DFT results

With r2SCAN, we obtain for Mg2SeS (R-3m, no. 166) a main Raman peak position of 350 cm^-1, an area percentage of the strongest Raman peak of 93, a Raman efficiency (strongest line) of 28 ×10⁻⁹ per cm per sr, a differential Raman cross section per unit volume summed over all lines of 30 ×10⁻⁹ per cm per sr and an average electronic permittivity εel of 5.33. Calculations on CuAuSe2S2 (P21/m, no. 11) with r2SCAN yield a Cu RMS displacement per axis at 0 K of 0.052 angstrom, an Au RMS displacement per axis at 0 K of 0.033 angstrom, a Se RMS displacement per axis at 0 K of 0.043 angstrom and a S RMS displacement per axis at 0 K of 0.052 angstrom.